First-principles data

1. LaCu$_2$Sn$_2$ intermetallic [P2$_1$/m, no. 11]: r2SCAN states at the Fermi level per eV per atom of its element (La 5d) 0.54, states at the Fermi level per eV per atom of its element (La 4f) 0.10, states at the Fermi level per eV per atom of its element (Cu 3d) 0.11, states at the Fermi level per eV per atom of its element (Sn 5s) 0.046, states at the Fermi level per eV per atom of its element (Sn 5p) 0.36
2. MnSe$_2$Br [C2/m, no. 12]: HSE06 calculated gap of one spin 1.93 eV